First-principles data

The reaction Si-Si + H2 → Si-H + H-Si of one molecule with one Si-Si bond in amorphous SiO_x (x = 1.5) in a supercell of composition Si44O66 (at one 2.34 Å bond picked as typical, with the attacked Si bonded to 2 O and 2 Si, and the leaving Si to 4 Si at angles of 96°, 97° and 104° to the bond, in the product) was studied in r2SCAN+rVV10 (remark: the glass is a bond-switching model), where its distance between the attacked and leaving Si atoms equals 3.34 angstrom, its distance of the molecule's attacking hydrogen atom from the attacked silicon atom equals 1.47 angstrom, its d(H_attacking–H_transferred) equals 3.73 angstrom and its distance between the leaving-group silicon and the transferring hydrogen equals 1.51 angstrom.